Calculated properties

Compound & Case & Functional & Remark & Result \\
\hline
amorphous SiO2 with 4.1 Si-CH3 per nm² & F atom (bonded to Si of the surface) of adsorbed atomic F, coverage 0.69 per nm² & r²SCAN on r²SCAN+rVV10 geometries & one small patch, and a learned potential made the glass; at best metastable, as a reacted form is lower & ground-state QTAIM charge of F -0.83 e; Bader charge on F in the core-hole state, including the charge of the hole -0.01 e; number of electrons gained by the adsorbate on core-hole formation from Bader analysis, which overestimates the charge transfer 0.18 \\
clean h-La$_2$O$_3$(0001) surface & F atom (bonded to Mo; one of 3 alike) of intact adsorbed MoF6, coverage = 0.83/nm2 & r²SCAN on r²SCAN+rVV10 geometries & partly dissociated, with a bond stretched by over 18%; at best metastable, as a reacted form is lower; a bond of the surface opens & ground-state QTAIM charge of F -0.55 e; range of initial-state F 1s core-level shifts among like atoms (max − min) 0.13 eV \\
an extra F atom in amorphous Ti42C17N41 & in one cell, at the most stable site, with nearby atoms Ti 2.06, Ti 2.10, Ti 2.20 Å away & r2SCAN & a most stable site has a host atom moved to another place, and a lower one may have been missed; a learned potential made the glass & partial charge on fluorine from Bader analysis -0.82 e; approximate V̄_F per atom 1.0 Å3; largest displacement of any host atom (here N) 4.49 angstrom \\
bare (111) slab of bixbyite-phase Y$_2$O$_3$ & F atom (in F5Mo; bonded to Mo, and to Y of the surface) of reacted MoF6 (split into F5Mo (on O and Y) and F (on Y)), coverage = 0.52/nm2 & r²SCAN on r²SCAN+rVV10 geometries & other products may be lower & ground-state QTAIM charge of F -0.68 e \\